{"compound": "AuBiS2", "space_group": "R-3m, #166", "system": "gold-197 Mössbauer spectra", "method": "r²SCAN+rVV10", "quadrupole splitting (Au) [mm/s]": -5.12, "field gradient Vzz (Au) [×10²¹ V/m²]": -48.3, "field gradient's asymmetry (Au)": 0.00}
{"compound": "Zn5Au3Ag", "space_group": "P63/mcm, #193", "system": "gold-197 Mössbauer spectra", "method": "r2SCAN", "quadrupole splitting (Au) [mm/s]": 0.71, "field gradient Vzz (Au) [×10²¹ V/m²]": 6.30, "field gradient's asymmetry (Au)": 0.64}
{"compound": "GeNb2O6", "space_group": "Cc, #9", "system": "fluorine on the oxygen site, 4a site at x = 0.06, y = 0.08, z = 0.29, growth conditions giving the lowest defect formation energy", "method": "r²SCAN with HSE06 band edges", "remark": "further charges may be stable", "formation energy with Fermi level in mid gap [eV]": 0.04}
{"compound": "Bi2LaO4I", "space_group": "P4/mmm, #123", "method": "r2SCAN", "hole Frohlich coupling": 3.18, "hole polaron binding [meV]": 126}
{"compound": "stannite-type CdCu2SiTe4", "system": "neutral silicon vacancy defect, Si-rich limit", "method": "r²SCAN+rVV10", "remark": "ends as Cu on Si's site, 4.2 Å from a vacancy of Cu", "change of net moment [μB]": 0.0}
{"compound": "Rh2CaO4", "space_group": "Pnma, #62", "method": "r²SCAN with spin–orbit coupling", "remark": "The undoped crystal's own electrons and holes change the coefficient by 10 μV/K or more up to 10¹⁹ per cm³ at 900 K, and the second set's often at heavier doping and lower temperature too. Those values, of which some even have their sign reversed, hang on the gap, and on giving electrons and holes the same relaxation time. r2SCAN usually makes a gap too narrow. HSE06 gives these bands a gap of 2.76 eV; The holes are so heavy that they may hop rather than move in bands, which the calculation assumes", "undoped Seebeck coefficient (a, 600 K) [μV/K]": -976, "undoped Seebeck coefficient (b, 600 K) [μV/K]": -740, "undoped Seebeck coefficient (c, 600 K) [μV/K]": -935}
{"compound": "β-W (111)/rhombohedral KTbS2 (0001)", "method": "r²SCAN+rVV10 with HSE06 band edges", "remark": "this method failed a lab check: a barrier's change between two metals on one substrate; 4f levels left out", "electron barrier [eV]": 2.83, "hole barrier [eV]": 0.32}
{"compound": "benitoite-type BaTiSi3O9 (11-20) grown on cubic ZnAl2O4 (111)", "method": "r²SCAN+rVV10", "work of separation [J/m²]": 1.13, "interface dipole [eV]": -1.37}